Simulation summary

Task: estimate the HISS result for Pt₃W [R3̄m, No. 166].
Answer: mean atomic volume 15.1 A^3/atom

Task: estimate the DFT (LDA) result for CuHf [Pm-3m].
Answer: bulk modulus B 167 GPa